alpha-Al2O3, vacancy on the O sublattice next to a N dopant on an O site, net spin moment: 0 μB for charge +1, 1 μB for charge 0 by HSE06 hybrid DFT (remark: such values missed their lab check) => luminescence band width at 0 K for capture of an electron by the defect with charge +1 0.74 eV, photoluminescence linewidth at 0 K for recombination of a valence-band hole with the defect in charge state 0 0.73 eV
otherwise clean GaN(10-10), reaction NH3(g) + CH3* → NH2* + CH4(g) (exchange with a surface group; the molecule's H atom bonds to the surface group's C atom, and the rest of the molecule stays on the surface) at a surface Ga atom, a neighbouring N bears H, 1.32 nm² cell by r2SCAN+rVV10 (remark: the saddle covers only a later part of the step) => zero-point vibrational energy (ZPVE) correction to the barrier height, measured from the adsorbed state -0.15 eV, ZPE contribution to the saddle-point energy relative to the separated reactants -0.02 eV
Hf0.5Zr0.5O2 (polar orthorhombic Pca2₁) doped with K on 6.25% of the cation sublattice and charge-balanced by vacancies on 4.69% of O sites, zero stress, one Hf15Zr15K2O61 special quasirandom structure (SQS) by r2SCAN+rVV10 (remark: not checked against measurements; a more distorted form of the stress-free polar phase is lower) => K_VRH 191 GPa, VRH shear modulus 95 GPa
V/α-quartz SiO2(0001) (single adatom, bare siloxane-terminated surface) by HSE06+D3(BJ)//r2SCAN+rVV10 (remark: the same calculation in r2SCAN+rVV10 missed its lab check on metal adatoms; D3's coefficients switch near this geometry) => adatom adsorption energy, E_ads = E(slab+atom) − E(slab) − E(atom) -0.380 eV
third transition state in the aqueous cleavage of the Si-O bond of Si(OH)3-OH by H3PO4, 6 further explicit waters, etchant at 1 mol/L, associative path; at this point: Si-O breaks by B3LYP-D4/C-PCM => Si–O distance to the leaving group 2.230 Å, imaginary frequency magnitude 135 1/cm
hydroxyl-covered monoclinic HfO2(001) with 7.6 bridged OH groups per nm², band of the antisymmetric Hf-O stretch of O bonded to three Hf (mixed with the skeletal bend at Hf bonded to three Cl and three O; the lower in wavenumber of 2 such; one mode per cell) at the reacting site before the step O-H* + O-HfCl3* → (O)2HfCl2* + HCl (earlier: HfCl4 binds at O-H and loses Cl as HCl; one surface proton had also moved), lateral cell size 1.1 nm² by DFT (PBEsol) (remark: not checked against measurements; less sure, as it couples to atoms that were held) => IR intensity per cell with the field normal to the surface 12 km/mol
bare Ir(111), ordered monolayer of the thiol C6H6S (R-SH → RS* + ½ H2, R = phenyl), 3.93 molecules per nm², 2 per cell by BEEF-vdW on rev-vdW-DF2 geometries (remark: this kind of calculation missed its lab check; such changes were mostly too negative) => work function shift relative to the uncoated surface -1.72 eV
transition state of the first step in aqueous-phase In-N cleavage of the InN model compound InCl2(H2O)-NHIn(OH)2(H2O) by F⁻, 3 further explicit waters, etchant at 1 mol/L, a path on which the metal first binds the new group; at this point: In-F forms by ωB97M-V/SMD//B3LYP-D4 => WBI(In–N_leaving) 0.46, intrinsic atomic orbital partial charge on the central indium atom 1.30 e, net atomic charge of the leaving N from IAO population analysis -0.99 e, WBI of the forming In–F bond 0.09
diamond cubic Si [Fd-3m], Au on Si's site next to Ga on Si's site, charge 0, spin 1, about C3v symmetry, nucleus: Au with 3 Si at 2.42 Å and 1 Ga at 2.66 Å, part of the defect and with the most spin by DD-PBE0 on HSE06 geometries (remark: transition-metal guests' couplings missed their lab check; the ground state is unsure; the orbital term is left out, and may be large) => isotropic part of the ¹⁹⁷Au hyperfine tensor -35.1 MHz, b(¹⁹⁷Au) (A_∥ = A_iso + 2b) -9.42 MHz
Hf(HCl)(NH2)CpCl adsorbed on Hf/N-terminated HfN(100) by r2SCAN+rVV10//rev-vdW-DF2 (remark: the same calculation in rev-vdW-DF2 missed its lab check; some starts fell apart, so it may be short-lived) => formation energy with Hf(s), CH4(g), HCl(g), NH3(g) and H2(g) as reference species 0.08 eV
Ni(CO)4/purge/SiCl4/purge/H2/purge thermal ALD cycle for Ni2Si on δ-Ni2Si(100) (Ni-terminated, axes ordered b < a < c), doses: 10 Pa for 2 s then 100 Pa for 10 s then 100 Pa for 10 s, with 5 s purges by a mean-field microkinetic model on optB88-vdW//rev-vdW-DF2 (worse than guessing on published processes) (remark: this model missed its lab check; growth from the precursor alone may be false; the model has no sink for the precursor's carbon, so any that stays limits growth; unlimited, CVD-like growth from an endless supply of gas, off the film's composition, with solid SiO2 favoured) => net growth per cycle (GPC) of Ni at 100 °C 5700 atoms/nm², net growth per cycle (GPC) of Si at 100 °C 0.0097 atoms/nm²
amorphous indium-gallium oxide (3:1 In:Ga), O atom (bonded to 1 In and 3 Ga; to 1 In and 2 Ga without the defect; 2.56 Å from the defect) at an O vacancy holding one H (charge -1; as H on metal; the missing O was bonded to 3 In and 1 Ga; nearest metals Ga at 1.7 Å, In at 1.9 Å, In at 2.4 Å, In at 2.5 Å and In at 3.6 Å) by r2SCAN meta-GGA (remark: not checked against measurements; a learned potential made the glass; it may ionize in a larger cell; metals trap two of the electrons, and in HSE06 such forms are almost never as stable as charge +1; without the cell's charged background, about 0.2 eV higher per unit of positive charge; with the core hole its sign may differ) => O 1s binding energy shift without final-state effects, relative to the O average in the defect-free film -0.32 eV, initial-state O 1s core-level binding energy shift relative to the same atom in the defect-free structure -0.19 eV
2H-AlN, C dopant on an Al site, spin-polarized, total moment 0 μB at charge state -1 and 1 μB at charge state -2, not the lowest-energy structure but a metastable one at charge state -1 by HSE06 hybrid DFT (remark: it has rearranged away from the named sites; one charge is never the lowest (negative U); other motions may carry the capture; the carrier changes its orbital on the way; one vibration describes it poorly; from an extrapolated curve; such barriers missed their lab check, and real ones can be far lower) => E_b (Marcus), hole capture, q = -2 1.03 eV
amorphous In-Zn oxide (In:Zn = 1:3), O atom (bonded to 1 In and 3 Zn at 1.92 to 2.20 Å), defect-free, quenched sample 6 by r2SCAN meta-GGA (remark: such values missed their lab check; a learned potential made the glass) => ¹⁷O QCC (C_Q) 2.87 MHz, electric field gradient asymmetry parameter 0.09
an O vacancy with added N near the interface of monoclinic HfO2(001) on amorphous SiO2, 1.5 Å into the monoclinic HfO2 from interface 1 by HSE06 hybrid DFT (remark: one site in one model; this method missed its lab check) => (+2/0) charge transition level above the VBM of monoclinic HfO2 2.03 eV, (0/-1) charge transition level above the VBM of monoclinic HfO2 2.20 eV
amorphous In-Ga-Zn oxide (In:Ga:Zn = 3:2:1), O atom (bonded to 2 In and 1 Ga; 3.61 Å from the defect) at interstitial H (charge -1; as H on metal; nearest metals Zn at 1.8 Å, In at 1.8 Å, In at 2.7 Å, Zn at 3.3 Å and Zn at 3.3 Å) by LAK on r2SCAN geometries (remark: such values missed their lab check; a learned potential made the glass; usually not the lowest form at this charge) => ¹⁷O QCC (C_Q) 4.98 MHz
pseudomorphic Si on Si0.75Ge0.25(001), interstitial H (charge -1; 7.7 Å into the Si0.75Ge0.25 from the interface; nearest its centre are H at 0.0 Å, Si at 1.7 Å and Si at 2.4 Å) in a stack by PBEsol on HSE06 geometries (remark: atoms' shifts narrowly missed their lab check; one small model of the interface) => defect-induced Si 2p BE shift in the initial-state approximation (one atom, 1.7 Å from the defect center) -0.43 eV, defect-induced initial-state Si 2p binding-energy shift averaged over 2 atoms 2.4 Å from the defect center -0.27 eV, defect-induced Si 2p BE shift in the initial-state approximation (one atom, 2.5 Å from the defect center) -0.27 eV, defect-induced initial-state Si 2p binding-energy shift averaged over 3 atoms 2.7 Å from the defect center -0.37 eV, defect-induced initial-state Si 2p binding-energy shift averaged over 2 atoms 2.9 Å from the defect center -0.23 eV, defect-induced Ge 2p BE shift in the initial-state approximation (one atom, 2.9 Å from the defect center) -0.21 eV
amorphous InGaZnO4 with 6.9 OH per nm², band of the Si-C stretch of CH3 bonded to Si (mixed with the rock of CH3 bonded to Si; 2 modes per cell) at the reacting site after the step O-H* + O-SiMe2(NMe2)* → (O)2SiMe2* + HNMe2 (earlier: SiMe2(NMe2)2 binds at O-H and loses NMe2 as HNMe2), 1.2 nm² cell by rev-vdW-DF2 (remark: one small patch, and a learned potential made the glass; the product may have lower forms) => bond length averaged over the stretching bonds 1.879 Å
adsorbed ZrBr on ZrSi2(021) (axes c < a < b) with Si termination by rev-vdW-DF2 => q_Bader(ads) 0.78 e, change in work function due to adsorption of one adsorbate per 0.92 nm² 0.34 eV, ω_max of the adsorbate (harmonic) 281 1/cm
film of HfO2 on SiO2-covered Si(001), O atom (bonded to 3 Hf at 2.03 to 2.17 Å; 5.2 Å from the defect's centre; 1.1 Å into the amorphous HfO2 from the SiO2/HfO2 interface nearest the channel's upper face) at an O vacancy (charge 0; 0.1 Å into the amorphous SiO2 from the SiO2/HfO2 interface nearest the channel's upper face) in a stack by r2SCAN ΔSCF on HSE06 geometries (remark: atoms' shifts narrowly missed their lab check; one small model of the interface) => O 1s core-level shift relative to the same atom in the defect-free structure 0.03 eV
removal of PF3 from gaseous Cr(CO)4(PF3) to leave Cr(CO)4 by B2GP-PLYP-D3(BJ)//ωB97X-D3(BJ) (remark: not checked against measurements) => energy required to break the bond at T = 0 K 1.77 eV
unsupported (011) nanosheet comprising 8 cationic layers of m-Hf0.5Zr0.5O2 (P21/c), alternating planes of hafnium and zirconium, uptake of 1 HF per 38 Å² cell on each face by one-shot HSE06 on r2SCAN+rVV10 orbitals and geometries (remark: not checked against measurements; sensitive to the arrangement of H) => change in ionization potential relative to the bare film (from the bulk VBM, averaged over both surfaces) 1.29 eV
near-interfacial C DB (three back bonds to Si) with added H in model 3 of a stack of SiO2 on {0001}-oriented 4H-SiC, 0.9 Å from the SiO2/4H-SiC(000-1) C-face interface (interface 2), on the 4H-SiC side by r2SCAN meta-GGA (remark: one site in one model; a lower structure may be missing; the same calculation in HSE06 missed its lab check) => dissociation energy for release of a free H atom, defect charge q = 0 in both initial and final states 4.43 eV, E_bind relative to an isolated H atom (Fermi energy at the 4H-SiC VBM, positive for exothermic binding) 4.43 eV, hydrogen binding energy referenced to the isolated atom (Fermi energy at the center of the 4H-SiC bandgap, positive if favorable) 4.43 eV, E_bind(H) (isolated-atom reference, exothermic positive, E_F = E_CBM of 4H-SiC) 3.22 eV
H2O2 cleavage of the Si–N bond in SiF3–N(SiH3)2 (Si3N4 cluster model) in aqueous solution, without O–O bond scission, microsolvated by 3 extra waters, 1 mol/L etchant, associative route, not the most favorable path found by LC-ωPBE-D3(BJ)/SMD//B3LYP-D4 (remark: this method missed its lab check; ωB97M-V's Si-N barriers are far below those from measured etch rates) => Gibbs free energy barrier at 25 °C (largest rise from the reactants or any preceding minimum) 51.9 kJ mol⁻¹